Computed values

Si (Fd-3m) with As on 1.85% of the Si sites (9.2×10²⁰ cm⁻³) (periodic array of neutral dopants, at the undoped r2SCAN lattice, no spin-orbit coupling) was studied in DFT-r2SCAN (remark: the same calculation in HSE06 missed its lab check; the Fermi level is uncertain), where its Fermi level with the valence band maximum set to zero equals 1.030 eV.
Within DFT-r2SCAN, 0.463 at.% As-substituted Si (Fd-3m, impurity density 2.3×10²⁰ cm⁻³) (periodic neutral impurities, r2SCAN lattice of the undoped host, spin-orbit coupling neglected) (remark: the same calculation in HSE06 missed its lab check) is found to have a Fermi level with the valence band maximum set to zero of 0.889 eV, an electron optical effective mass of 0.318 m0 and an intraband plasma frequency of 0.998 eV.
Within TASK on r2SCAN geometries, F-doped InGaZnO4 (R3m, 1.56% of O sites, 7.7×10²⁰ cm⁻³) (crystal with Ga and Zn in separate layers, periodic array of neutral dopants, site beside 1 Ga and 3 Zn, at the undoped r2SCAN lattice, site symmetry 3m, no spin-orbit coupling) (remark: the same calculation in HSE06 missed its lab check; another form is close in energy, and other methods may prefer it) is found to have a Fermi level with the valence band maximum set to zero of 3.570 eV, an increase in the optical absorption threshold energy of 0.902 eV, an electron optical effective mass of 0.401 m0 and an intraband plasma frequency of 1.62 eV.
the F-43m SiGe host with phosphorus incorporated at 3.12% of the germanium lattice positions (7.3×10²⁰ cm⁻³) (neutral dopants arranged periodically in an ordered alloy, fixed undoped r2SCAN cell, without spin-orbit interaction) was studied in DFT-r2SCAN (remark: the same calculation in HSE06 missed its lab check), where its Fermi level with the valence band maximum set to zero equals 0.983 eV, its electron optical effective mass equals 0.387 m0 and its intraband plasma frequency equals 1.61 eV.
Within DFT-r2SCAN, heavily bromine-doped ZnO (P63mc, 2.78% of the oxygen replaced, 1.2×10²¹ dopant atoms/cm³) (periodic neutral impurities, r2SCAN lattice of the undoped host, spin-orbit coupling neglected) (remark: the same calculation in HSE06 missed its lab check) is found to have a Fermi level with the valence band maximum set to zero of 2.452 eV, an increase in the optical absorption threshold energy of 1.357 eV, an electron optical effective mass of 0.469 m0 and an intraband plasma frequency of 1.86 eV.
Within LAK on r2SCAN geometries, heavily zirconium-doped ZnO (P63mc, 6.25% of the zinc replaced, 2.6×10²¹ dopant atoms/cm³) (periodic neutral impurities, r2SCAN lattice of the undoped host, spin-orbit coupling neglected) (remark: the same calculation in HSE06 missed its lab check) is found to have a Fermi level with the valence band maximum set to zero of 3.581 eV, an increase in the optical absorption threshold energy of 2.462 eV, an electron optical effective mass of 0.740 m0 and an intraband plasma frequency of 3.14 eV.
As-doped 3C-SiC (F-43m) with 3.12% of the Si sites substituted (1.5×10²¹ cm⁻³) (periodic neutral impurities, r2SCAN lattice of the undoped host, spin-orbit coupling neglected) was studied in LAK on r2SCAN geometries (remark: the same calculation in HSE06 missed its lab check), where its Fermi level with the valence band maximum set to zero equals 2.713 eV, its electron optical effective mass equals 0.382 m0 and its intraband plasma frequency equals 2.34 eV.
Within DFT-r2SCAN, heavily yttrium-doped ZnO (P63mc, 2.78% of the zinc replaced, 1.2×10²¹ dopant atoms/cm³) (periodic neutral impurities, r2SCAN lattice of the undoped host, spin-orbit coupling neglected) (remark: the same calculation in HSE06 missed its lab check) is found to have a Fermi level with the valence band maximum set to zero of 2.461 eV, an increase in the optical absorption threshold energy of 1.366 eV, an electron optical effective mass of 0.470 m0 and an intraband plasma frequency of 1.86 eV.
heavily hydrogen-doped ZnO (P63mc, 2.78% of the oxygen replaced, 1.2×10²¹ dopant atoms/cm³) (periodic impurity array (q = 0), undoped r2SCAN latt. params., site sym. 3m, w/o SOC) was studied in TASK on r2SCAN geometries (remark: the same calculation in HSE06 missed its lab check; another form is close in energy, and other methods may prefer it), where its Fermi level with the valence band maximum set to zero equals 3.142 eV, its increase in the optical absorption threshold energy equals 1.216 eV, its electron optical effective mass equals 0.541 m0 and its intraband plasma frequency equals 1.73 eV.
Within DFT-r2SCAN, rhombohedral InGaZnO4 (R3m) with Si substituting for 25% of the Ga (3.1×10²¹ dopants per cm³) (host crystal with unmixed Ga and Zn layers at its undoped r2SCAN lattice constants, regularly spaced neutral dopants, without spin-orbit effects) (remark: the same calculation in HSE06 missed its lab check; the Fermi level is uncertain) is found to have a Fermi level with the valence band maximum set to zero of 3.636 eV and an increase in the optical absorption threshold energy of 1.892 eV.
tetragonal SnO2 (P42/mnm) with 6.25% of the Sn atoms replaced by Sb (1.7×10²¹ cm⁻³) (periodic neutral impurities, r2SCAN lattice of the undoped host, spin-orbit coupling neglected) was studied in LAK on r2SCAN geometries (remark: the same calculation in HSE06 missed its lab check), where its Fermi level with the valence band maximum set to zero equals 3.495 eV, its increase in the optical absorption threshold energy equals 1.542 eV, its electron optical effective mass equals 0.451 m0 and its intraband plasma frequency equals 2.29 eV.
Within TASK on r2SCAN geometries, rhombohedral InGaZnO4 (R3m) with W substituting for 11.1% of the Zn (1.4×10²¹ dopants per cm³) (ordered uncharged dopants of point symmetry m, crystal with separate gallium and zinc layers, r2SCAN-optimized lattice of the undoped material, spin-orbit effects ignored) (remark: the same calculation in HSE06 missed its lab check) is found to have a Fermi level with the valence band maximum set to zero of 4.494 eV, an increase in the optical absorption threshold energy of 1.824 eV, an electron optical effective mass of 0.637 m0 and an intraband plasma frequency of 2.43 eV.